Computed values

| crystal | space group | case | method | remark | equilibrium E_a for Sc-vacancy-assisted diffusion from the ground-state site, Sc-rich [eV] | Al-rich equilibrium activation enthalpy of diffusion via V_Sc, with its most stable site as the zero of energy [eV] |
|---|---|---|---|---|---|---|
| ScAl | Pm-3m | dissolved Ir, rich limits set by the pure elements or spontaneous vacancies, ignoring other compounds | RPBE on r²SCAN geometries | the same calculation in r2SCAN missed its lab check; may not be converged with the cell's size; this route is in doubt | 3.82 | 1.23 |